First-principles data

With r2SCAN, we obtain for Sr6CuAg3 (No. 11) a volume of 37 Å³/atom.